Simulation summary

compound & space group & system & theory & remark & ionization potential [eV] \\
\hline
ordered Hf$_{0.6}$Zr$_{0.4}$Se$_{2}$ & - & neutral antisite hafnium on the zirconium sublattice (HfZr) in a sheet, 30-atom supercell & MS1 & - & 5.67 \\
monoclinic CaLa$_{2}$HfO$_{6}$ & P2$_{1}$/c & (0 1 0) surface plane, 6.0 Å thick layer & PBEsol & - & 5.09 \\
orthorhombic SrLaAgSTe$_{2}$ & Cmcm & (0 1 0) surface plane, 14.4 Å thick layer & r2SCAN+D3(BJ)-ATM & - & 3.92 \\
tetragonal Rb$_{2}$UO$_{4}$ & I4/mmm & (1 0 0) surface plane, 10.8 Å thick layer & PBEsol & - & 3.41 \\
tetragonal ordered In$_{0.2}$Al$_{0.8}$P & I$\bar{4}$ & (1 0 0) surface plane, 13.1 Å thick layer & HISS & - & 5.65 \\
SrCaSi & F-43m & (110) surface, 7.8 Å film & HSE06 & - & 3.37 \\
monoclinic Ag$_{2}$SO$_{3}$ & P2$_{1}$/c & (0 0 1) surface plane, 14.1 Å thick layer & r2SCAN+D4 & - & 6.21 \\
monoclinic Rb$_{2}$MgZn$_{2}$Se$_{4}$ & C2/m & (0 1 0) surface plane, 6.0 Å thick layer & HISS & - & 4.38 \\
rhombohedral ordered Ga$_{0.8}$Al$_{0.2}$P$_{0.6}$As$_{0.4}$ & R3m & (11$\bar{2}$0) surface plane, 7.8 Å thick layer & TM & - & 5.33 \\
InBiSe2 & R3m & (11-20) surface, 8.4 Å film & HSEsol & - & 5.01 \\
Rh2O3(II)-type Ga$_{2}$O$_{3}$ & - & (1 0 0) surface plane, 7.4 Å thick layer & r2SCAN+D3(BJ) & - & 6.76 \\
monoclinic NbSe$_{2}$Br$_{2}$ & C2/m & 2D form, 2-layer & r2SCAN+D3(BJ) & - & 5.43 \\
tetragonal Sr$_{3}$Ga$_{2}$O$_{6}$ & I4/mmm & (1 0 1) surface plane, 11.3 Å thick layer & MS1 & - & 4.88 \\
hexagonal ordered K$_{2}$Mg$_{0.5}$Cd$_{0.5}$Sn & P$\bar{6}$m2 & (11$\bar{2}$0) surface plane, 13.0 Å thick layer & r2SCAN+rVV10 & - & 2.95 \\
Sr2LuNbO6 & P21/c & (010) surface, 5.8 Å film & r2SCAN & - & 4.92 \\
monoclinic FrSeO$_{2}$F & P2$_{1}$/m & (0 1 0) surface plane, 16.5 Å thick layer & PBEsol & doubtful: the cell isn't fully relaxed & 6.59 \\